Calculated properties

Q: What does PBEsol+DMFT give for ErZrCo2 (Fm-3m) (-1.5% biaxial strain parallel to (110)) (remark: 4f levels left out)?
A: The computed band gap is 0.0 eV.

Task: estimate the DFT (r2SCAN) result for Ti2Fe (I4/mmm) (+0.5% biaxial strain parallel to (110)).
Answer: volume 14 Å³ per atom

Task: estimate the hybrid DFT (HSE06) result for Cs2CuSbCl6 (Fm-3m).
Answer: formation energy -1.4 eV per atom

Q: What does AM05 give for SrCaSnP2 (Cmc2_1)?
A: The volume is 26 Å³ per atom.